Calculated properties

With r2SCAN+U, we obtain for monoclinic Ba$_2$PuO$_2$(AsO$_4$)$_2$ (C2/m) an onset of opposite-spin states below the top of the valence band of 0.07 eV and an opposite-spin conduction band edge above the CBM of 0.32 eV. With r²SCAN, we obtain for tetragonal Ti$_8$Cu$_3$Ag (P4/mmm) a D(E$_F$) of 0.49 per eV per atom. With r2SCAN+U, we obtain for tetragonal SrBiMn$_2$O$_6$ (I4mm) an average QTAIM charge of Sr of 1.64 e, an average QTAIM charge of Bi of 1.93 e, an average QTAIM charge of Mn of 1.91 e and an average QTAIM charge of O of -1.23 e. Calculations on tetragonal ordered Hf$_{0.5}$Zr$_{0.5}$Ga$_3$ (P4/mmm) with r²SCAN yield a shortest Ga–Ga distance of 2.88 Å, a shortest Hf–Ga bond length of 2.88 Å and a shortest Zr–Ga bond length of 2.88 Å. With r2SCAN+U+rVV10, we obtain for CsCo2AsBr8 (R-3) a shortest Co–Br bond length of 2.34 Å, a shortest As–Br bond length of 2.66 Å and a shortest Cs–Br bond length of 3.84 Å. Calculations on Hf3FeRu4 (P4/mmm) with r²SCAN yield a magnetization of 0.41 T and a spin polarization of the density of states at the Fermi level of 15 %. With r²SCAN, we obtain for tetragonal SrAgAlSn$_2$ (I$\bar{4}$m2) an average interband ε₂ between 800 and 2500 nm of 21. With r²SCAN, we obtain for tetragonal Ti$_4$CoCu (P4/mmm) an unsigned quadrupole coupling constant (QCC) of Cu of 20.9 MHz and a highest ν$_{NQR}$(Cu) of 10.4 MHz. Calculations on Cs2PuBr4Cl2 (C2/m) with r2SCAN+U yield an unsigned quadrupole coupling constant (QCC) of Br of 91.8 MHz, a highest ν$_{NQR}$(Br) of 47.1 MHz, a principal component of the electric field gradient at the chlorine site of 5.56 ×10²¹ V/m², an EFG asymmetry parameter η at the Cl site of 0.20, an unsigned quadrupole coupling constant (QCC) of Cl of 11.0 MHz and a highest ν$_{NQR}$(Cl) of 5.53 MHz. With r²SCAN, we obtain for rhombohedral Yb$_3$Ag$_2$Al$_7$ (R$\bar{3}$m) an ε″ (interband, 3 eV) of 16 and an ε″ (interband, 5 eV) of 5.7. With r2SCAN+rVV10, we obtain for trigonal AgPbBiCl$_6$ (P$\bar{3}$1c) a principal component of the electric field gradient at the silver site of -0.07 ×10²¹ V/m², an EFG asymmetry parameter η at the Ag site of 0.00, a principal component of the electric field gradient at the lead site of 2.19 ×10²¹ V/m², an EFG asymmetry parameter η at the Pb site of 0.00, a principal component of the electric field gradient at the bismuth site of 2.12 ×10²¹ V/m² and an EFG asymmetry parameter η at the Bi site of 0.00. Calculations on triclinic BiAlBr$_6$ (P$\bar{1}$) with r2SCAN+rVV10 yield an average QTAIM charge of Bi of 1.51 e, an average QTAIM charge of Al of 2.36 e and an average QTAIM charge of Br of -0.64 e. With r²SCAN, we obtain for TiFePt3 (C2/c) a magnetization of 0.53 T and a spin polarization of the density of states at the Fermi level of -21 %. Calculations on rhombohedral Cr$_2$C (R$\bar{3}$m) with r²SCAN yield an energy above the hull (EAH) of 71 meV atom⁻¹, an E$_{coh}$ of 4.80 eV/atom and a ρ$_{calc}$ of 5.87 g/cc. Calculations on BaAuGa (P63/mmc) with r²SCAN yield a D(E$_F$) of 0.50 per eV per atom. Calculations on cubic Sr$_4$HfP$_4$ (P$\bar{4}$3n) with r2SCAN+rVV10 shifted to the HSE06 gap yield a direct-transition absorption coefficient α(589 nm) of 0.00 per μm and an ideal solar cell efficiency for a 0.5 μm thick absorber with direct absorption only of 17.1 %.